- Cs₃TaO₈ (space group I4̄2m, tetragonal), N replacing O (NO) (site 1 of 2), on 1 of 16 sublattice sites: DFT-PBEsol energy of substitution 2.62 eV
- TiAgZn₃P₄ (space group P4̄3m, cubic), S replacing P (SP), on 1 of 16 sublattice sites: DFT (LDA) (remark: doubtful: it includes the strain energy of another functional's geometry) energy of substitution -1.78 eV
- Li₁₆Nb₂N₈O (space group R3̄, rhombohedral), S replacing N (SN) (site 1 of 2), on 1 of 8 sublattice sites: RPBE (remark: doubtful: it includes the strain energy of another functional's geometry) energy of substitution 0.59 eV
- Ru₂GeSi (space group P2₁, monoclinic), Co replacing Ru (CoRu) (next to 3 Ge, 6 Ru and 4 Si), on 1 of 16 sublattice sites: DFT (r2SCAN) (remark: doubtful: it includes the strain energy of another functional's geometry) energy of substitution 0.50 eV
- LiScS₂ (space group R3̄m, rhombohedral), Cl replacing S (ClS), on 1 of 14 sublattice sites: MACE-MPA-0 (machine-learned potential) energy of substitution -0.35 eV
- Mg₃Zn₂O₅ (space group R3̄m, rhombohedral), Al replacing Zn (AlZn), on 1 of 8 sublattice sites: DFT (r2SCAN) energy of substitution -1.17 eV
- CdAs₂ (space group I4₁22, tetragonal), Ag replacing Cd (AgCd), on 1 of 8 sublattice sites: MACE-MPA-0 (machine-learned potential) energy of substitution 0.50 eV
- TaMoN2 (space group P3m1), C substituting for N (site 2 of 4), 1 in 16: r2SCAN+rVV10 (remark: doubtful: it includes the strain energy of another functional's geometry) energy of substitution 0.48 eV